Simulation summary

Task: estimate the r2SCAN+rVV10 result for a single Ti adatom on bare GaAs(110) (remark: the adatom is metastable, as it's lower once it enters or rearranges the surface; it lies within the top layers, so is no ordinary adatom; functionals disagree on its spin).
Answer: nearest Ga neighbor distance at the minimum-energy binding site 2.56 Å, height h at the preferred adsorption site, above the top atom of the clean surface -0.25 Å, Bader charge in the ground-state adsorption site 1.25 e and adatom local spin magnetic moment, magnitude, by Hirshfeld analysis at the energetically most favourable site 1.42 μB

Task: estimate the RPBE//rev-vdW-DF2 result for (CH₃)₂NNH₂* → CH₃N(CH₂)NH₂* + H* on Ir(111) precovered with 1.9 hfac nm⁻² (1.61 nm² cell, hfac: hexafluoroacetylacetonate) (remark: any barrier to entering the layer is left out).
Answer: transition-state energy relative to the gas-phase reactant 0.67 eV

Q: What does r²SCAN give for ZB Al₀.₆₇Sc₀.₃₃N containing 2.08% zinc and 2.08% titanium (cation basis) (0 GPa, Al₃₀Sc₁₆TiZnN₄₈ quasirandom supercell, single configuration) (remark: not checked against measurements)?
A: The energy relative to the wurtzite phase is 107.2 meV per formula unit.

Q: What does RPBE + harmonic transition-state theory on rescaled r2SCAN geometries and vibrations give for P hopping between interstitial positions in trigonal Ni₂Al₃ [P-3m1, trigonal] (resting configuration: P substituting for Al, displaced Al atom pushed off its site, minimum-diffusivity direction [001]) (remark: not checked against measurements; one saddle of the network is mostly a move of host atoms, with an assumed prefactor; most of the impurity would be trapped at vacancies, so a measured diffusivity would be lower)?
A: The log10 diffusivity (m²/s, T = 100 °C) is -37.7, the log10 diffusivity (m²/s, T = 400 °C) is -23.3, the log10 diffusivity (m²/s, T = 800 °C) is -16.7, the apparent activation energy of the diffusion coefficient at 400 °C is 2.38 eV and the log₁₀[D₀/(m² s⁻¹)] at 400 °C is -5.4.

Task: estimate the r²SCAN result for substitutional Pt on the Ta site in amorphous TaN (averaged over sites) (remark: not checked against measurements; a learned potential made the glass; some hops don't start from their lowest state; only 2 sites gave a value; sites were chosen for an easy hop of the host's atom).
Answer: E_bind to an adjacent Ta vacancy (> 0 for attraction) 0.26 eV

Q: What does DD-PBE0 on HSE06 geometries give for Ca(Al)-Cuᵢ in alpha-Al₂O₃ [R-3c, rhombohedral] (charge -1, spin 1/2, about C3 symmetry, nucleus: O with 4 Al at 1.85 to 1.99 Å, 3.45 Å from the atom with the most spin, mean of 3 alike) (remark: this charge is never the stable one)?
A: The Fermi contact hyperfine coupling a_iso of ¹⁷O is -4.85 MHz, the ¹⁷O dipolar hyperfine coupling T (A∥ = a_iso + 2T) is -0.45 MHz, the ¹⁷O NQCC is 2.63 MHz and the spin-up minus spin-down electron count in the atom's Voronoi cell is 0.004 electrons.

Q: What does r2SCAN+rVV10 give for the band of the symmetric Si-Cl stretch of Cl bonded to Si (mixed with the Si-Si stretch of Si bonded to three Cl and Si; the higher in wavenumber of 2 such; one mode per cell) at the reacting site after the step SiHCl3(g) → SiCl3* + H* (at the two atoms of one dimer (bare Si and bare Si)) on clean Si(001)-(2×1) surface (A_cell = 2.4 nm²) (remark: the product may have lower forms)?
A: The harmonic vibrational frequency is 543 cm-1 and the harmonic frequency of the deuterated isotopologue (D replacing H) is 546 cm-1.

Task: estimate the ωB97M(2) with measured sublimation enthalpies result for the reaction Zn(C2H5)2(g) + 1/3 [CuI]3(g) → Cu(s) + Zn(C2H5)I(g) + 1/2 C2H4(g) + 1/2 C2H6(g) (remark: the same calculation in ωB97M-V missed its lab check).
Answer: reaction enthalpy at 298 K -0.66 eV

Task: estimate the PW6B95-D3(BJ)//ωB97X-D3(BJ) result for the gas-phase protolysis Al(CH3)ClF + HF → AlClF2 + CH4 (remark: the same calculation in ωB97M-V missed its lab check on activation energies).
Answer: activation enthalpy ΔH‡ at 298 K for the singlet pathway from isolated reactants -20.3 kJ mol⁻¹

Q: What does HSE06 on r2SCAN geometries give for an In atom (bonded to 6 O; 2.99 Å from the defect) at interstitial H (charge +1; as a hydroxyl; nearest metals In at 2.5 Å, In at 2.6 Å, In at 2.7 Å, In at 2.8 Å and In at 3.0 Å) in amorphous In2O3 (remark: such values missed their lab check, which had only other elements; a learned potential made the glass)?
A: The ¹¹⁵In NQCC (C_Q) is -249 MHz.

Q: What does r²SCAN give for a Ga dangling bond (backed by three N) near the interface of HfO2 on GaN(0001) (0.7 Å into the GaN from interface 1, the Ga face, (0001), of GaN against HfO2, total charge 0, reaction: Ga• + HF → Ga-F + H) (remark: one path at one site in one model; the released atom ends up bonded, not free; not checked against measurements)?
A: The ΔE_IS vs. DB⁰ + HF(g) is -0.29 eV and the E_TS − E(DB⁰) − E(HF, gas) is 0.44 eV.

Q: What does transition-state theory on HSE06-D3(BJ)//r2SCAN+rVV10 with a ωB97M-V cluster correction give for the reaction N-H* + SiH2(NMe2)2 → N-SiH2(NMe2)* + HNMe2 (first ligand exchange) on β-Si₃N₄(0001) slab with 6.0 NH₂ and 6.0 NH surface sites per nm² (lateral cell size 1.50 nm²) (remark: r2SCAN+rVV10 missed its lab check on barriers; a higher saddle may lie on the way)?
A: The log10(k/s⁻¹) from the adsorbed state at 100 °C is -5.3, the log10(k/s⁻¹) from the adsorbed state at 200 °C is -1.8, the log10(k/s⁻¹) from the adsorbed state at 300 °C is 0.4 and the log10(k/s⁻¹) from the adsorbed state at 400 °C is 2.0.

Task: estimate the r2SCAN+rVV10 on rev-vdW-DF2 geometries result for an ordered monolayer of the thiol C10H5F17S (R-SH → RS* + ½ H2, R = 1H,1H,2H,2H-perfluorodecyl) on adsorbate-free θ-phase TaN(0001) with Ta as the top layer (coverage 3.84 molecules nm⁻², 2 per surface cell) (remark: not checked against measurements).
Answer: Φ_bare 5.24 eV

Q: What does RPBE give for tetragonal In [I4/mmm, tetragonal] (bct, (011)[100] shear, other stress components relaxed) (remark: in r2SCAN the structure is unstable, or nearly so, even before it's strained; so low a stress is rough, and there may be a later peak)?
A: The shear stress based on instantaneous area at a shear strain γ of 20% is 0.46 GPa, the shear stress based on instantaneous area at a shear strain γ of 21% is 0.45 GPa, the shear stress based on instantaneous area at a shear strain γ of 21.4% is 0.42 GPa, the shear stress based on instantaneous area at a shear strain γ of 21.9% is 0.01 GPa, the shear stress based on instantaneous area at a shear strain γ of 22.8% is 0.00 GPa and the shear stress based on instantaneous area at a shear strain γ of 24.5% is 0.01 GPa.

Q: What does r2SCAN+rVV10 give for the reaction Si-C + H2S → Si-SH + H-C of one molecule with one Si-C bond in amorphous silicon oxycarbide with 9% C and no H (modelled as Si42C10O64) (at one 1.94 Å bond picked for a low transition state, with the attacked Si bonded to 3 O and 1 C, and the leaving C to 4 Si at angles of 106°, 110° and 114° to the bond, at the transition state) (remark: the glass is a bond-switching model)?
A: The imaginary vibrational frequency with the remaining glass atoms frozen is 493 cm-1, the Si–C distance for the scissile bond (attacked to departing atom) is 3.14 Å, the r(Si_attacked–S_molecule) is 2.23 Å, the r(S_mol···H_transferred) is 1.40 Å and the distance between the leaving-group carbon and the transferring hydrogen is 2.01 Å.

Q: What does PBEsol give for randomly distributed W_Ni substitutional defects in orthorhombic NiSi [Pnma, orthorhombic] (6% of Ni sites, equivalent to 3.1 per 100 total lattice sites)?
A: The root-mean-square displacement of atoms from their ideal lattice positions is 0.10 Å and the maximum principal strain across cells, referenced to the volume-matched perfect crystal, with an uncertainty of up to 2 percentage points is 2.8 %.

Q: What does PBE0-D3(BJ)//ωB97X-D3(BJ) give for the gas-phase dissociative electron attachment e⁻ + Co(NH2)(cod) → Co(NH2)⁻ + cod (cod: 1,5-cyclooctadiene) (remark: not checked against measurements)?
A: The thermochemical onset at 0 K is 1.14 eV.

Q: What does ωB97X-D3(BJ) give for the gas-phase insertion Pt(CH3)3Cp + SiF2 → Pt(SiF2CH3)(CH3)2Cp (remark: spin-contaminated)?
A: The molar activation entropy from infinitely separated reactants along the singlet reaction path at 1 bar and 298 K is -181.9 J/(mol K) and the ZPE(TS) − ΣZPE(isolated reactants) for the singlet path is 1.0 kJ mol⁻¹.

Q: What does ωB97M-V/SMD//B3LYP-D4 give for the aqueous cleavage of the Si-Si bond of SiH₂(NH₂)-SiH₃ (a cluster model of silicon-rich nitride) by HF (with 3 extra explicit water molecules and 1 M etchant, via an associative route) (remark: this method missed its lab check)?
A: The Gibbs energy change ΔG for forming the prereaction complex from the separated reactants at 25 °C is 10.2 kJ mol⁻¹, the G_rel of the 1st TS (forming Si–F bond, 25 °C, zero at separated reactants) is 15.6 kJ mol⁻¹, the free energy of intermediate 1 (adduct) at 25 °C with respect to the separated reactants is -42.8 kJ mol⁻¹, the second-intermediate free energy referenced to the free reactants (adduct, 25 °C) is 6.5 kJ mol⁻¹, the ΔG(TS3) vs. separated reactants, Si–Si bond breaking, T = 25 °C is 41.9 kJ mol⁻¹ and the G_rel of intermediate 3 (bond cleaved, new substituent on the central atom, 25 °C, zero at isolated reactants) is 26.7 kJ mol⁻¹.

Q: What does PBE0-D3(BJ)/SMD//B3LYP-D4 give for the aqueous cleavage of the Si-N bond of Si(NH2)2(OH)-NHSiH3 (a cluster model of silicon nitride) by HF (1 further explicit water, etchant at 1 mol/L, associative path) (remark: this method missed its lab check; the change with temperature is unreliable; probably overstates the barrier, as another protonated group would leave first; ωB97M-V's Si-N barriers are far below those from measured etch rates)?
A: The log₁₀(k_TST/s⁻¹) per bond (80 °C, [etchant] = 1 M) is 2.5.

Q: What does HSE06 give for an O vacancy with added N near the interface of SiO2 on Si(001) (model 3) (0.3 Å into the Si from interface 1) (remark: one site in one model)?
A: The net spin magnetic moment in charge state 0 is 1 μB, the shortest bond length of the N atom, to Si, charge state 0 is 1.638 Å, the Q(N) from IAO analysis, charge state 0 is -0.97 e and the largest atomic Hirshfeld spin population, on N, charge state 0 is 0.30 μB.

Task: estimate the r²SCAN result for the Mn_Cu + F_i defect complex in tetragonal CuAl₂ [I4/mcm, tetragonal] (θ structure, 96-site cell, d = 4.24 Å, no host atom neighbouring both, F with 2 Al neighbours) (remark: not checked against measurements; the functionals find different magnetic states).
Answer: E_b (positive if bound) -0.019 eV

Q: What does optB88-vdW//rev-vdW-DF2 give for HCO adsorbed on the Mo(321) surface with 2.4 preadsorbed Cp ligands per nm² (lateral cell area: 1.67 nm²) (remark: the same calculation in rev-vdW-DF2 missed its lab check on clean surfaces; the layer rearranges into a lower form than its reference)?
A: The formation energy relative to CH₄(g), H₂O(g) and H₂(g) is 0.26 eV.

Q: What does transition-state theory with Eckart tunneling on PW6B95-D3(BJ)//ωB97X-D3(BJ) give for the gas-phase reaction Hf(CH3O)3Cp + SiH(NH2)3 → HfH(CH3O)2Cp + Si(NH2)3(OCH3) (second reactant: a molecular model of a hydride on nitride; surface modeled: silicon nitride) (remark: not checked against measurements; another of the model's groups binds in the highest saddle, which may lie too low; overstated, as the saddle lies below the reactants)?
A: The log10(k_∞/cm³ molecule⁻¹ s⁻¹) at 200 °C is -16.6.

Q: What does r2SCAN ΔSCF on HSE06 geometries give for a Ge atom (bonded to 4 Si at 2.39 to 2.40 Å; 3.8 Å from the defect's centre; 6.2 Å into the Si0.75Ge0.25 from the other interface) at a Ge vacancy (charge 0; 7.6 Å into the Si0.75Ge0.25 from the interface) in a stack of pseudomorphic Si0.75Ge0.25 on Si(001) (remark: atoms' shifts narrowly missed their lab check; one small model of the interface)?
A: The Ge 2p BE shift vs. the same atom without the defect is -0.11 eV.

Q: What does LDA give for erbium-doped Hf₀.₅Zr₀.₅O₂ in the polar Pca2_1 phase, Er on 6.25% of cation sites with compensating V_O on 1.56% of O sites (film orientation (001), biaxial strain 0%, one Hf₁₅Zr₁₅Er₂O₆₃ SQS, switching path: uniform, via Pbcm, oxygen through the cation planes) (remark: the same calculation in r2SCAN+rVV10 missed its lab check; real films switch at far lower fields)?
A: The intrinsic coercive field for forward switching, from the steepest slope of the energy path is 18.3 MV/cm and the intrinsic E_c from the steepest slope of the path (backward) is 17.1 MV/cm.

Task: estimate the harmonic transition-state theory on RPBE//rev-vdW-DF2 result for the reaction Ti(N(CH3)2)2Cl* → Ti(N(CH3)2)Cl* + N(CH3)2* on Si/Ti-terminated C54-TiSi2(131) (axes a < b < c).
Answer: base-10 logarithm of the forward reaction rate constant in s⁻¹ at 200 °C 2.2, base-10 logarithm of the forward reaction rate constant in s⁻¹ at 300 °C 4.1, base-10 logarithm of the forward reaction rate constant in s⁻¹ at 400 °C 5.5 and log10 of the site-normalized backward rate constant in s⁻¹ at unit coverages, 300 °C 1.4

Q: What does r²SCAN give for an O atom (bonded to 3 In and 1 Ga; 3.27 Å from the defect) at an O vacancy with one H 2.3 Å away (charge -1; as H on metal; the missing O was bonded to 2 In and 1 Ga; the metals nearest to the vacant site are Ga at 1.4 Å, In at 1.8 Å, In at 2.2 Å, Ga at 3.3 Å and Zn at 3.5 Å) in a-InGaZnO₄ obtained at a quenching rate of 3 K ps⁻¹ (remark: not checked against measurements; a learned potential made the glass; metals trap two of the electrons, and in HSE06 such forms are almost never as stable as charge +1; without the cell's charged background, about 0.2 eV higher per unit of positive charge; with the core hole its sign may differ)?
A: The ΔE_B(O 1s, initial state) with respect to the pristine-film O average is 0.08 eV and the initial-state O 1s core-level binding energy shift relative to the same atom in the defect-free structure is -0.14 eV.

Q: What does r2SCAN on HSE06 geometries give for Al(Zr)-Ti(Hf) in HfZrO₄ [Pc, monoclinic] (polar orthorhombic phase, Hf and Zr in alternate (001) planes, charge -2, spin 1/2, about C1 symmetry, nucleus: Zr with 7 O at 2.05 to 2.23 Å, 3.4 Å from the atom with the most spin) (remark: hardly checked against measurements for such a metal; the isotropic part lacks core polarization; in a test radical the isotropic part was over 25% off the all-electron value)?
A: The axial hyperfine parameter b of ⁹¹Zr (defined by A∥ = a + 2b) is 0.28 MHz.

Task: estimate the PBE0-D3(BJ)//ωB97X-D3(BJ) result for the gas-phase protolysis TaCp(CO)4 + CH3OH → Ta(CH3O)(CO)4 + CpH (remark: the same calculation in ωB97M-V missed its lab check on transition metals' reaction enthalpies).
Answer: heat of reaction ΔH at 298 K 111.7 kJ mol⁻¹

Task: estimate the r²SCAN result for La- and Nb-codoped o-HfO₂ (Pca2₁), La at 6.25% and Nb at 6.25% of the cation sublattice (in-plane cell vectors of the polar phase's (001) plane scaled by +2% biaxial strain, own orientation of lowest energy, one special quasi-random Hf₂₈La₂Nb₂O₆₄ cell) (remark: not checked against measurements).
Answer: shortest axis of the pseudocubic unit cell 5.019 Å, median of the three pseudocubic lattice parameters 5.172 Å and longest edge of the pseudocubic cell 5.382 Å

Task: estimate the r2SCAN molecular dynamics result for the recoil ejection of AlO from the surface of clean Al(111) surface after addition of 7.3 O/nm² (whole-group outward normal kick of AlO (shared ligands counted), surface bonds 8 Al-Al + 1 Al-O + 2 O-Al, Al depth 0.70 Å below the highest atom, 0.83 nm² cell at 0 K) (remark: not checked against measurements).
Answer: estimated outward kinetic energy E_k retained by Al₂O after ejection by a recoil of 11.66 eV 0.31 eV